First-principles data

Task: estimate the r2SCAN with HSE06 band edges result for Au on the Al site (AuAl) in cubic ordered AlSb0.125As0.875 (space group F-43m) (ordered alloy, 16e site, 3 As + 1 Sb neighbours at a mean 2.49 Å) (remark: such peaks were too low in GaN).
Answer: peak emission energy E_em for electron capture at charge 0 (if radiative) 0.83 eV

Task: estimate the r²SCAN result for Cu on Si's site in 4H-SiC (space group P63mc) (on the hexagonal site of Si, net spin 2 μB at charge +1 and 3 μB at charge 0) (remark: the spin is unsure; one charge would lose its carrier to a band; from an extrapolated curve; such barriers missed their lab check, and real ones can be far lower).
Answer: Marcus barrier height for hole trapping at the defect with charge 0 0.04 eV

Task: estimate the r2SCAN with HSE06 band edges result for Fe on Al's site in luzonite Ga3AlAs4 (space group P-43m) (an ordered alloy) (remark: this method missed its lab check on levels).
Answer: ZPL energy for electron capture by the 0 charge state 0.86 eV, lattice relaxation energy for electron capture by the 0 charge state 0.09 eV and PL band width W(300 K) for electron capture by the 0 state 0.16 eV

Task: estimate the r2SCAN on HSE06 geometries result for N on the O site adjacent to N on the O site (NO–NO) in tetragonal rutile SnO2 (charge +1, spin 1/2, about C1 symmetry, nucleus: N with 1 N at 1.42 Å and 3 Sn at 2.14 to 2.23 Å, part of the defect, 1.42 Å from the atom with the most spin) (remark: this charge is never the stable one).
Answer: Voronoi atomic spin population ρ 0.177 electrons

Q: What does r2SCAN ΔSCF on r2SCAN+rVV10 geometries give for a C atom (in C2H6Ga; bonded to 3 H and Ga; one of 2 alike) of the adsorbed product of the step Si-H* + GaMe3 → Si-GaMe2* + CH4 on Si0.5Ge0.5(100)-(2×1), with one H on each dimer atom (coverage 0.82 per nm²) (remark: not checked against measurements; one random arrangement of the alloy; the product may have lower forms)?
A: The C 1s BE shift relative to C coordinated to 3 H and one Ga in trimethylgallium (TMG) vapor is -1.04 eV, the initial-state contribution to the C 1s core-level shift relative to C bonded to 3 H and Ga in gaseous GaMe3 is 0.51 eV and the C 1s core-level shift, final-state (screening) term, referenced to C bound to 3 H and Ga in gaseous Ga(CH3)3 is -1.55 eV.

Task: estimate the DD-PBE0 on r2SCAN geometries result for Y_i in amorphous Ta2O5 (in charge state +3, mean value across supercells) (remark: not checked against measurements; a learned potential made the glass).
Answer: barrier for 10 Å migration out of its deepest site 2.78 eV

Task: estimate the r2SCAN ΔSCF on HSE06 geometries result for an N atom (bonded to 4 Ga at 1.92 to 1.97 Å; 3.2 Å from the defect's centre; 4.2 Å into the GaN from the interface at the Ga face (0001) of GaN) at an N vacancy (charge -1; 4.2 Å into the GaN from the interface at the Ga face (0001) of GaN) in a stack of Al0.25Ga0.75N/GaN(0001) with the Al0.25Ga0.75N coherently strained to the substrate (remark: atoms' shifts narrowly missed their lab check; one small model of the interface; the alloy is an ordered stand-in).
Answer: N 1s core-level shift relative to the mean binding energy inside defect-free GaN -0.58 eV

Q: What does r²SCAN give for Pd at the (11-21)[1-100] symmetric tilt grain boundary in hcp Ru (one solute atom per 0.84 nm²) (remark: only its sign was checked against measurements; the host has moments that may be an artifact)?
A: The Rice-Wang embrittlement energy per solute atom, signed negative for embrittlers and positive for cohesion enhancers, solute not redistributed after cleavage is -1.12 eV and the solute-induced change in work of separation, without solute migration to a more stable surface site is -0.21 J m-2.

Task: estimate the PBEsol on rescaled r2SCAN geometries result for an extra Ar atom in amorphous Ta36Si14N50 (mean over cells, without zero-point energy) (remark: not checked against measurements; one hop may have a higher saddle; the glass itself settled at a site, which makes this unsure; the chain of hops may not join up in DFT; leaves out a cell with no converged saddle; for H in metallic glasses such barriers are mostly above the measured ones; a learned potential made the glass).
Answer: energy barrier to diffusion E_diff 4.46 eV

Q: What does r²SCAN give for an O atom (bonded to 1 In and 2 Ga; 2.64 Å from the defect) at interstitial H (charge -1; as H on metal; nearest metals Zn at 1.6 Å, Ga at 1.9 Å, Ga at 2.7 Å, Zn at 2.7 Å and Zn at 3.6 Å) in a-In–Ga–Zn–O with cation ratio In:Ga:Zn = 1:3:2 (remark: not checked against measurements; a learned potential made the glass; usually not the lowest form at this charge; without the cell's charged background, about 0.2 eV higher per unit of positive charge; with the core hole its sign may differ)?
A: The initial-state O 1s core-level shift (CLS) from the mean O binding energy in the defect-free film is 0.34 eV and the initial-state chemical shift of the O 1s XPS binding energy from the same atom's defect-free value is -0.16 eV.

Task: estimate the optB86b-vdW on r2SCAN geometries result for vacancy-assisted Al migration in orthorhombic IrSi (space group Pnma) (Si sublattice, paired with V_Si, lattice parameters b < a < c) (remark: not checked against measurements; activation energies built on it missed their lab check).
Answer: diffusion barrier along [010] 1.14 eV, upper bound on the barrier to 3D long-range migration, E_m 1.61 eV and peak energy of the highest impurity–vacancy exchange step, measured from the most strongly bound impurity–vacancy pair 0.71 eV

Q: What does r²SCAN give for a hydroxyl's O at interstitial H (charge +1) in amorphous ternary oxide containing indium and zinc in a mole ratio of 1 to 1 (remark: such values missed their lab check; a learned potential made the glass; some sites aren't minima in HSE06; some sites include a lasting rearrangement of the glass)?
A: The mean absolute ¹⁷O NQCC (C_Q) of 28 oxygen sites is 4.72 MHz, the smallest absolute ¹⁷O quadrupole coupling constant C_Q among 28 sites is 2.02 MHz, the 28-site maximum of the magnitude of C_Q = eQV_zz/h for O-17 is 6.91 MHz, the 1σ width of the distribution of oxygen-17 quadrupolar coupling (C_Q) magnitudes over 28 sites is 1.15 MHz, the mean magnitude of the ¹⁷O quadrupolar coupling constant C_Q over the 9 sites coordinated by 2 In and 1 Zn is 4.44 MHz and the mean ¹⁷O abs(C_Q), 8 sites bonded to 3 In is 4.74 MHz.

Q: What does DD-PBE0 on HSE06 geometries give for Sc on the Hf site adjacent to a vacancy on the O sublattice (ScHf–VO) in ordered Hf0.5Zr0.5O2 (space group Pc) (polar orthorhombic phase, Hf and Zr in alternate (001) planes, charge +2, spin 1/2, on the O site with 2 Hf and 1 Zr at a mean 2.11 Å, about C1 symmetry, nucleus: O with 1 Hf at 2.06 Å, 1 Sc at 2.10 Å and 1 Zr at 2.20 Å, 2.72 Å from the atom with the most spin) (remark: the sign means little, as η is near 1)?
A: The ¹⁷O NQCC is 1.01 MHz.

Task: estimate the DD-PBE0 on HSE06 geometries result for Ge on the Y site (GeY) in cubic Y2O3 (space group Ia-3) (charge state 0, total spin 1/2, Y site with CN = 6 (avg. Y–O 2.28 Å), point group ≈ C3) (remark: this charge is never the stable one).
Answer: total germanium spin population 0.48 electrons, total oxygen spin population 0.49 electrons and total yttrium spin population 0.03 electrons

Q: What does RPBE at r2SCAN's lattice give for P on the Si site adjacent to a Si antisite on the Hf site (PSi–SiHf) in tetragonal HfSiO4 (space group I4_1/amd) (q = +1, point group Cs) (remark: the structure may be metastable in r2SCAN)?
A: The average distance between the defect P atom and 4 neighboring O atoms is 1.545 Å.

Task: estimate the PBEsol ΔSCF on HSE06 geometries result for a Hf atom (bonded to 3 O at 1.90 to 2.29 Å and 2 N at 2.05 to 2.22 Å; 0.5 Å into the amorphous SiO2 from the SiO2/HfO2 interface nearest the channel's lower face) in a stack of HfO2/SiO2/Si(001) structure with nitridation of the SiO2 layer (remark: atoms' shifts narrowly missed their lab check; one small model of the interface; a final state kept from drawing electrons into an empty level; the frozen core made Hf's shifts 21% too large in test molecules; includes this model's interface dipole).
Answer: Hf 4f binding energy shift relative to the average inside the amorphous HfO2 -0.44 eV, initial-state (IS) term of the Hf 4f core-level shift (CLS) with the mean line inside the amorphous HfO2 taken as zero -0.60 eV and final-state (relaxation) component of the Hf 4f chemical shift referenced to the mean peak position inside the amorphous HfO2 0.16 eV